Task: estimate the r2SCAN result for Ga-site Al paired with interstitial N in hexagonal gallium nitride (charge +1, Cs symmetry, local vibrational mode: the 3rd highest of 6) (remark: may lie within the host's longitudinal optical band).
Answer: kinetic energy distribution (KED) fraction for the more strongly contributing of 2 N atoms located 1.86 Å from the defect Al 0.26, mode kinetic energy fraction on N at 1.86 Å from the defect Al atom (lower value of 2 such neighbors) 0.24 and proportion of the vibrational mode's kinetic energy localised on the aluminum of the defect 0.19

Task: estimate the r2SCAN result for a Si substitutional paired with a F interstitial defect in germanium-I (at the measured lattice, charge -1, C3v symmetry, local vibrational mode: the highest of 2, mainly a stretch of Si-F) (remark: the cell may be too small; may depend on the cell's size and k-points).
Answer: proportion of the vibrational mode's kinetic energy localised on the fluorine of the defect 0.58, proportion of the vibrational mode's kinetic energy localised on the silicon of the defect 0.38 and tilt of the defect F atom's oscillation direction away from ⟨111⟩ 0 degrees